Computed values

boron at the coincidence-lattice interface of rhodium (111) with the (0001) face of β-phase Si3N4, Γ = 1/1.56 atoms/nm², 25:3 interface supercell, twisted by 30°, Si3N4 lattice strained 2% and 2%
functional: r²SCAN
remark: not checked against measurements; an idealized interface, with no sites tried inside the Si3N4; the host has moments that may be an artifact; may not be fully relaxed; includes a transfer of charge that parted faces wouldn't have
fracture-surface segregation energy of an interstitial solute relative to bulk Rh, solute on the Si3N4 side (negative if bound): 0.00 eV

bare α-Al2O3(0001), surface Al atom (bonded to 3 O, and to Cl of the adsorbate; 0.5 Å above the adsorbate-free surface's top heavy atom) beside reacted SiCl4 (split into Cl3Si (on Al and O) and Cl (on Al)), coverage 0.73 per nm²
functional: r2SCAN ΔSCF on r2SCAN+rVV10 geometries
remark: its lab check passed, but had no case like this; its calibration, in a metal, may not carry over; other products may be lower
Al 2p3/2 core-electron binding energy (CEBE) from the adsorbate-free substrate's vacuum level on a scale anchored to one measured line: 77.85 eV

InGaZnO4 (amorphous, low density, 4.75 g/cm³), In atom (bonded to 5 O; 3.10 Å from the defect) at interstitial H (charge -1; as H on metal; nearest metals Ga at 1.6 Å, In at 2.9 Å, Zn at 2.9 Å, In at 3.1 Å and Zn at 3.1 Å)
functional: LAK on r2SCAN geometries
remark: such values missed their lab check, which had only other elements; a learned potential made the glass; the structure isn't a minimum in HSE06; usually not the lowest form at this charge; includes a lasting rearrangement of the glass
¹¹⁵In NMR quadrupolar coupling parameter C_Q: 200 MHz

amorphous SiO2 surface at a coverage of 4.1 F atoms per nm², Mo atom (in Cl3MoO; bonded to O and 3 Cl, and to O of the surface) of reacted MoOCl4 (split into Cl3MoO (on O) and Cl (on Si)), surface coverage 0.69 nm⁻²
functional: PBEsol ΔSCF on r2SCAN+rVV10 geometries
remark: its lab check passed, but had no case like this; one small patch, and a learned potential made the glass; the surface is metastable, as it has a lower form; its calibration, in a metal, may not carry over; other products may be lower; less sure, as electrons probably drifted into a level that the hole pulls down; functionals disagree widely; less sure for a transition metal in a compound
Mo 3d5/2 core-electron binding energy (CEBE) from the adsorbate-free substrate's vacuum level on a scale anchored to one measured line: 238.97 eV

amorphous In-Ga-Zn oxide (In:Ga:Zn = 5:1:6), O atom (of a hydroxyl; neighbours In at 2.15 Å (which has 6 O), In at 2.19 Å (6 O), In at 2.37 Å (5 O); H at 0.971 Å; 0.97 Å from the defect) at interstitial H (charge +1; as a hydroxyl; nearest metals In at 2.6 Å, In at 2.6 Å, In at 2.7 Å, In at 2.8 Å and Zn at 3.5 Å)
functional: LAK ΔSCF on r2SCAN geometries
remark: a learned potential made the glass; includes a lasting rearrangement of the glass; without the cell's charged background, about 0.2 eV higher per unit of positive charge
ΔE_B(O 1s) with respect to the pristine-film O average: 1.97 eV

atomic N adsorbed on Si(111), with one Cl on each top Si atom, coverage of 0.87 nm⁻²
functional: HSE06-D3//r2SCAN+rVV10
remark: not checked against measurements; a bond of the surface opens
E_slab+ads − E_slab − E_ads,free: -3.87 eV
energy of adsorption from half an isolated N2 molecule: 1.04 eV

reaction AlCpCl* → Al(Cp)* + Cl* on Al-terminated Al3Ta(110)
functional: r2SCAN+rVV10//rev-vdW-DF2
remark: the same calculation in rev-vdW-DF2 missed its lab check; the top lies below the separated reactants or products
activation energy (E_a) relative to the adsorbed reactant state: 0.41 eV

O penetration into Rh(111), adsorbed oxygen at 10.6 atoms per nm² (6 per cell), only the most loosely bound atom below the surface, moving from its most favorable site at most 2.15 Å deep to the most favorable one between 2.15 and 4.3 Å deep
functional: r2SCAN+rVV10 + harmonic transition-state theory on rescaled rev-vdW-DF2 geometries and vibrations
remark: not checked against measurements; the slab may have a lower magnetic state
log₁₀(k/s⁻¹) at 200 °C: -9.3
log₁₀(k/s⁻¹) at 300 °C: -5.4
log₁₀(k/s⁻¹) at 400 °C: -2.6

the gas-phase reaction PhMe → cyclo[CCHCHCHCHCH] + CH3
functional: PBE0-D3(BJ)
remark: not checked against measurements
ΔH_298K of reaction: 425.0 kJ/mol
reaction entropy at 298 K and 1 bar: 155 J/(mol K)

polar Pca2₁ phase of HfO2 with 6.25 cat.% Sn, (111) film with ε_xx = ε_yy = -2% in the film plane, one quasirandom Hf30Sn2O64 supercell, monodomain, index 1 for the long axis, index 3 for the polarization direction relative to fluorite
functional: GGA-PBEsol
remark: not checked against measurements
stiffness matrix element C11: 428 GPa
stiffness matrix element C22: 410 GPa
stiffness matrix element C33: 390 GPa
stiffness matrix element C23: 140 GPa
stiffness matrix element C13: 135 GPa
stiffness matrix element C12: 179 GPa

an isolated pair of neutral Cd and Cs atoms, lowest electronic state found, spin-unrestricted
functional: scalar-relativistic r2SCAN
net unpaired electron count at an internuclear distance of 2.6 Å: 1
net unpaired electron count at an internuclear distance of 2.8 Å: 1
net unpaired electron count at an internuclear distance of 3 Å: 1
net unpaired electron count at an internuclear distance of 3.25 Å: 1
net unpaired electron count at an internuclear distance of 3.5 Å: 1
net unpaired electron count at an internuclear distance of 3.75 Å: 1

aqueous SiH3-SnH3 + OH⁻ reaction (Si–Sn cleavage, SiGeSn cluster model), 3 extra explicit H2O, [etchant] = 1 M, direct, adduct-free alternative to the lowest pathway found
functional: r2SCAN-D4/SMD//B3LYP-D4
remark: this method missed its lab check; a structure keeps a stray imaginary mode
ΔG‡(25 °C, largest rise from reactants or any earlier minimum): 53.2 kJ/mol